Cu2SnBi intermetallic in P-6m2, no. 187 | PET-OMat-S (machine-learned potential) | energy relative to the P-3m1 order with 50% unlike pairs -3.328 meV/atom
InSnCu2 intermetallic in P-3m1, no. 164, P-3m1 ordered phase, 25% dissimilar pairs | BEEF-vdW (remark: doubtful: it includes the strain energy of another functional's geometry) | energy relative to the P-3m1 order with 50% unlike pairs 3.926 meV/atom